Simulation summary

With PET-OMAD-S (machine-learned potential), we obtain for ZnHgS2 (P2, no. 3) (ε_[001] = -2.4%, uniaxial) an E_strained − E_unstrained of 2.237 meV atom⁻¹ and a uniaxial tensile stress (negative in compression) of -1.517 GPa. With PBE+D3(BJ), we obtain for Mo2Se3Te (P3m1, no. 156) (ε_[11-20] = -0.5%, uniaxial) an E_strained − E_unstrained of 0.268 meV atom⁻¹ and a uniaxial tensile stress (negative in compression) of -0.830 GPa. Calculations on AgNbZrLi (Pmm2, no. 25) ((100)-plane biaxial strain: -1%) with PET-OMat-S (machine-learned potential) yield an E_strained − E_unstrained of 1.861 meV atom⁻¹ and an average of the two in-plane principal stresses (tension taken as positive) of -1.632 GPa. With PBEsol, we obtain for AlGa5P4As2 (Cm, no. 8) (under biaxial strain of -4.5% in the (100) plane, other dimensions fixed) an E_strained − E_unstrained of 54.79 meV atom⁻¹ and an average of the two in-plane principal stresses (tension taken as positive) of -10.09 GPa.